First-principles data

Task: estimate the MVS result for the La<sub>2</sub>CoSi(11-20) surface (R3m, no. 160) (film thickness 10.1 Å).
Answer: vacuum work function 2.80 eV

Q: What does r2SCAN+D3(BJ) give for the MgLa<sub>2</sub>Y(110) surface (P4mm, no. 99) (film thickness 7.8 Å)?
A: The vacuum work function is 3.06 eV.

Q: What does rev-vdW-DF2 give for an atomically thin sheet of V<sub>3</sub>S<sub>2</sub> (I4/mmm, no. 139) (thickness of 3 layers)?
A: The vacuum work function is 4.51 eV.

Q: What does v2-sregTM give for the Ni<sub>3</sub>Sn(100) surface (I4/mmm, no. 139) (film thickness 7.5 Å)?
A: The vacuum work function is 4.72 eV.